Simulation summary

G0W0@ωB97X-D3(BJ)//ωB97X-D3(BJ) gives gaseous SbMe2(iPr) (name: isopropyldimethylantimony) (remark: not checked against measurements) an ionization energy of occupied level 14, counted from the highest, degenerate levels grouped of 22.5 eV and an ionization energy of occupied level 15, counted from the highest, degenerate levels grouped of 24.7 eV.
G0W0@ωB97X-D3(BJ)//ωB97X-D3(BJ) predicts that gaseous In(OiPr) (name: isopropoxoindium) (remark: not checked against measurements) has an ionization energy of occupied level 14, counted from the highest, degenerate levels grouped of 24.4 eV and an ionization energy of occupied level 15, counted from the highest, degenerate levels grouped of 29.2 eV.
G0W0@ωB97X-D3(BJ)//ωB97X-D3(BJ) gives gaseous Te(NHMe)(NEtMe) (name: (ethylmethylamido)(methylamido)tellurium) (remark: not checked against measurements) an ionization energy of occupied level 14, counted from the highest, degenerate levels grouped of 21.6 eV, an ionization energy of occupied level 15, counted from the highest, degenerate levels grouped of 22.0 eV, an ionization energy of occupied level 16, counted from the highest, degenerate levels grouped of 23.9 eV, an ionization energy of occupied level 17, counted from the highest, degenerate levels grouped of 27.0 eV and an ionization energy of occupied level 18, counted from the highest, degenerate levels grouped of 27.6 eV.
G0W0@ωB97X-D3(BJ)//ωB97X-D3(BJ) gives gaseous SnCl4(SMe2) (name: tetrachloro(dimethyl sulfide)tin) (remark: not checked against measurements) an ionization energy of occupied level 14, counted from the highest, degenerate levels grouped of 20.9 eV, an ionization energy of occupied level 15, counted from the highest, degenerate levels grouped of 23.9 eV, an ionization energy of occupied level 16, counted from the highest, degenerate levels grouped of 24.2 eV, an ionization energy of occupied level 17, counted from the highest, degenerate levels grouped of 24.8 eV, an ionization energy of occupied level 18, counted from the highest, degenerate levels grouped of 25.4 eV and an ionization energy of occupied level 19, counted from the highest, degenerate levels grouped of 26.5 eV.